Computed values

Within rev-vdW-DF2, a 5-atom Ir cluster on Si(111), with one CH3 on each top Si atom (lowest form found, unreacted with the surface) (remark: the same calculation in r2SCAN+rVV10 missed its lab check; rests on an intact structure that is metastable against reacting with the surface) is found to have an energy per atom relative to the bulk metal of 3.53 eV, a binding energy per atom against free atoms (positive if bound) of 4.18 eV and an energy to split into adsorbed clusters of 3 and 2 atoms of 5.02 eV.